First-principles data

Q: What does PBEsol ΔSCF on r2SCAN+rVV10 geometries give for a surface O atom (bonded to H and 3 La, and to Hf of the adsorbate; donating an H bond to N; 0.2 Å below the adsorbate-free surface's top heavy atom) beside the adsorbed product of the step O-Hf(NEtMe)3* + H2O → O-Hf(NEtMe)2(OH)* + HNEtMe (earlier: Hf(NEtMe)4 binds at O-H and loses NEtMe as HNEtMe) on hydroxylated hexagonal La₂O₃(0001) (10.0 OH/nm²) (surface coverage 0.83 nm⁻²) (remark: its lab check passed, but had no case like this; one of several forms of this termination; the surface is metastable, as it has a lower form; the substrate's O line converged slowly; the product may have lower forms; a little less sure, as it converged slowly)?
A: The O 1s BE shift from the substrate signal is 1.57 eV.